orthorhombic LiGaH$_4$ [Cmcm]; r²SCAN; VB1–VB2 splitting 0.12 eV
cubic TaFeRuGa [F$\bar{4}$3m]; r²SCAN; VB1–VB2 splitting 0.00 eV